Computed values

- gaseous SOCl2, name: thionyl chloride: G0W0@ωB97X-D3(BJ)//ωB97X-D3(BJ) (remark: not checked against measurements) EB of occupied level 10 (numbered from the HOMO, degenerate levels grouped) 21.5 eV, EB of occupied level 11 (numbered from the HOMO, degenerate levels grouped) 26.2 eV, EB of occupied level 12 (numbered from the HOMO, degenerate levels grouped) 27.5 eV, EB of occupied level 13 (numbered from the HOMO, degenerate levels grouped) 33.8 eV